First-principles data

crystal  symmetry  theory  result
Ti2RuIr  #123  r²SCAN  spectral reflectance R(λ) at 450 nm 58 %; spectral reflectance R(λ) at 550 nm 54 %; spectral reflectance R(λ) at 633 nm 53 %; spectral reflectance R(λ) at 650 nm 53 %
Ag5In2Sn2  #2  r²SCAN  silver 4d occupation number per atom 9.8; barycentre of the filled part of the Ag 4d band referenced to the Fermi energy -5.11 eV; indium 5s occupation number per atom 1.4; barycentre of the filled part of the In 5s band referenced to the Fermi energy -5.32 eV; indium 5p occupation number per atom 2.2; barycentre of the filled part of the In 5p band referenced to the Fermi energy -3.68 eV